Fd-3m HfW2(100) on Pmc21 AlInN2(010) [wurtzite (10-10)] by r2SCAN+rVV10 (remark: this method failed a lab check: work of separation) => separation work 4.12 J m-2
tetragonal Ca3BN3(110)/monoclinic YTaO4(001) stack by r2SCAN+rVV10 with HSE06 band edges => valence-band offset (film minus the substrate) 3.81 eV, conduction-band offset (film minus the substrate) -0.535 eV